Simulation summary

In6Ga4As3P5Sb2 (Cm, monoclinic) / DFT (r2SCAN) / energy of mixing ΔE_mix (reference states: In3Ga2P4Sb and In3Ga2As4Sb, both in space group R3m): 5.703 meV per atom